Computed values

## NiSi (nickel monosilicide) (space group Pnma), MnP-type structure, axes b < a < c, in uniaxial strain normal to (001), lateral lattice held
r²SCAN results
remark: the structure may change to another form before the highest stress; past the first instability in r2SCAN
volume strain εV in tension at ε = 30%: 30.0 %
volume strain εV in tension at ε = 33%: 33.0 %
volume strain εV in tension at ε = 34.5%: 34.5 %
volume strain εV in tension at ε = 36%: 36.0 %

## bixbyite In2O3 (space group Ia-3), vacancy of In next to a vacancy of O, on the In site with 6 O neighbours at a mean 2.19 Å, net spin 2 μB at charge +3 and 1 μB at charge +2
HISS results
remark: the same atoms are lower as another defect; the host also self-traps holes; such values missed their lab check
vertical photoionisation energy for hole release from charge state +3: 2.12 eV

## P at the Σ13 (510)[001] symmetric tilt grain boundary in fcc Cu, one solute atom per 0.98 nm²
r²SCAN results
remark: this method missed its lab check
E_seg at the most favorable segregation site, relative to a substitutional site in bulk Cu (negative if bound): -0.81 eV

## Cl guest atoms at the symmetric (10-13)[1-210] tilt boundary of hcp Ru, substituting for Ru, 1.5 solute atoms per nm²
PBEsol + Landauer transport results
remark: the same calculation in r2SCAN missed its lab check on pure metals' clean boundaries; may not be converged
added area-specific resistance vs. the undoped boundary: 0.101 fΩ m²
resistance-area product: 0.421 fΩ m²
average reflection probability R: 42.5 %
Landauer conductance per unit cross-sectional area: 1.009 ×10¹⁵ S/m²

## Re (rhenium) (space group P63/mmc), in shear on (10-10) along [-12-10], other stresses relaxed
RPBE results
remark: the same calculation in r2SCAN missed its lab check; in r2SCAN the structure is unstable, or nearly so, even before it's strained; earlier instabilities weren't tested
ideal shear strength (first maximum of the true stress): 14.6 GPa

## HfZrO4 (HZO) (space group Pc), W_Hf-H_i complex, polar orthorhombic phase, Hf and Zr in alternate (001) planes, charge 0, spin 1/2, about C1 symmetry, nucleus: H with 1 W at 1.65 Å and 1 Zr at 2.39 Å, part of the defect, 1.65 Å from the atom with the most spin
HSE results
isotropic hyperfine constant a of the ¹H nucleus: -58.2 MHz
¹H dipolar hyperfine coupling T (A∥ = a_iso + 2T): 10.0 MHz
spin density integrated over the atom's Voronoi cell: -0.012 electrons
local s-channel spin population (PAW-sphere projection): -0.015 electrons

## ZnO (zinc oxide), S_O-V_Zn complex, charge +1, spin 1/2, about C1 symmetry, nucleus: O with 4 Zn at 1.92 to 1.99 Å, 3.15 Å from the atom with the most spin
HSE results
isotropic hyperfine interaction with the oxygen-17 nucleus: -6.43 MHz
electron–nuclear dipolar coupling constant T for ¹⁷O (A∥ = A_iso + 2T): -3.53 MHz
¹⁷O quadrupolar coupling constant CQ: -0.44 MHz
EFG asymmetry parameter η: 0.71
spin density integrated over the atom's Voronoi cell: 0.020 electrons
local s-channel spin population (PAW-sphere projection): 0.001 electrons

## hydroxylated monoclinic ZrO2(-111), with 4.5 bridging OH per nm², F atom (bonded to Xe, and to Zr of the surface) of intact adsorbed XeF2, coverage 0.75 per nm²
HSE06 ΔSCF on r2SCAN+rVV10 geometries results
remark: not checked against measurements; at best metastable, as a reacted form is lower; less sure, as electrons probably drifted into a level that the hole pulls down
F 1s BE shift (reference: F attached to Xe in XeF2 vapor): -1.25 eV

## HfO2 (space group Pca21), Zr on Hf's site next to a vacancy of O, charge +1, spin 1/2, on the O site with 3 Hf at a mean 2.10 Å, about C1 symmetry, nucleus: Hf with 6 O at 2.01 to 2.22 Å, 3.92 Å from the atom with the most spin
HSE results
remark: the electron may be partly the host's own; the isotropic part lacks core polarization
¹⁷⁷Hf HFC principal value Aii (lowest in magnitude): 41.7 MHz
intermediate-magnitude principal value of the ¹⁷⁷Hf hyperfine tensor: 43.3 MHz
¹⁷⁷Hf principal hyperfine coupling constant (largest in magnitude): 63.8 MHz

## a 3-atom Ni cluster on θ-TaN(0001), with a full layer of NH in the places of the next N, lowest form found, unreacted with the surface
r2SCAN+rVV10 results
remark: this method missed its lab check; rests on an intact structure that is metastable against reacting with the surface; the program warned about an electronic state; the slab's magnetism may be an artefact; an idealized termination
binding energy per atom relative to isolated adatoms (positive = bound): 0.52 eV
E/atom above the bulk metal: 1.68 eV
Eb = (E_slab + n E_atom − E_cluster/slab)/n: 3.16 eV

## gaseous LaCl3(PMe3)⁺, doublet, cation of: trichloro(trimethylphosphine)lanthanum
ωB97X-D3(BJ) results
zero-point vibrational energy: 3.204 eV

## wurtzite GaN with Mg on 25% of the cation sites and Sn on 25% of the cation sites, stress-free, one quasi-random Ga24Mg12Sn12N48 cell, uniform polarization reversal through the layered hexagonal structure
LDA results
remark: not checked against measurements
energy barrier to polarisation reversal, ΔEb: 276.0 meV per formula unit
energy difference between the reversed and initial states at fixed dopant positions: 5.0 meV per formula unit
spontaneous polarisation along c, taken as half the switched charge: 123.5 μC cm⁻²